Compound & Space group & Theory & Remark & Magnetic moment per atom [Bohr magnetons per atom] \\
\hline
WC-type ZrSe & P-6m2 & DFT (PBEsol) & - & 0.00 \\
Sr$_4$MoO$_6$ & R-3c & r2SCAN+rVV10 & - & 0.00 \\
ordered Mg$_{0.875}$Hg$_{0.0625}$Zn$_{0.0625}$O & P4/mmm & hybrid DFT (HSE06) & - & 0.00 \\
YAlC & Cmcm & r2SCAN+D4 & - & 0.00 \\
Ge & P4$_3$2$_1$2 & DFT (r2SCAN) & - & 0.00 \\
Nb$_4$InC$_3$ & P6$_3$/mmc & DFT (r2SCAN) & - & 0.00 \\
Ca$_4$Ti$_3$SnSi$_4$O$_{20}$ & P-1 & hybrid DFT (HSE06) & - & 0.00 \\
LiHfSe$_2$ & P-3m1 & DFT (r2SCAN) & - & 0.00 \\
Rh$_3$Zn$_2$Sb & P-3m1 & DFT (r2SCAN) & - & 0.00 \\
Lu$_7$TiNb$_8$C$_{16}$ & P-1 & DFT (r2SCAN) & - & 0.00 \\
cinnabar (HgS) & P3$_2$21 & r2SCAN+D4 & - & 0.00 \\
TlY4N3 & P63/mmc & DFT (r2SCAN) & - & 0.00 \\
YRu$_3$B$_2$ & P6/mmm & r2SCAN+rVV10 & - & 0.00 \\
TiSe & P-6m2 & DFT (r2SCAN) & - & 0.00 \\
Mg$_4$Mn$_5$Te$_3$O$_{18}$ & C2/c & r2SCAN+U & - & 0.00 \\
hexagonal Ni$_3$Sn & - & DFT (PBEsol) & - & 0.00 \\
K$_3$Mo$_2$Cl$_9$ & P6$_3$/m & r2SCAN+U+rVV10 & - & 0.00 \\
SrNdCrO$_4$ & I4mm & hybrid DFT (HSE06) & 4f moments left out & 0.00 \\
K$_2$(NO$_2$)(NO$_3$) & P1 & DFT (r2SCAN) & - & 0.00 \\
Pb3Se4 & R-3m & r2SCAN+rVV10 & - & 0.00 \\
ScMgAl$_2$ & P4/mmm & DFT (r2SCAN) & - & 0.00 \\
Ba$_3$PtGa$_2$ & C2/c & DFT (r2SCAN) & - & 0.00 \\
CNSOF$_5$ & P-1 & r2SCAN+rVV10 & - & 0.00 \\
PdCu$_5$Ga$_2$ & P-4m2 & DFT (r2SCAN) & - & 0.00 \\
Sr$_{26}$InO$_{27}$ & Fm-3m & r2SCAN0 & the magnetic order is undecided & 0.02 \\
CaLu$_2$O$_4$ & Pnma & DFT (PBEsol) & - & 0.00 \\
PtGeBi & P2/m & DFT (r2SCAN) & - & 0.00 \\
La$_4$S$_2$I$_3$ & P-3m1 & r2SCAN+rVV10 & - & 0.00 \\
HfTa$_2$Te$_6$ & C2/m & rev-vdW-DF2 & - & 0.00 \\
CeNiRu$_2$B$_2$ & Cmmm & DFT (r2SCAN) & the magnetic order is undecided & 0.07 \\
ordered Cs$_2$Hg$_{0.875}$Cd$_{0.125}$IBr$_3$ & Cm & HSEsol & - & 0.00 \\
Sc6Ru7Ga16 & Fm-3m & DFT (r2SCAN) & - & 0.00 \\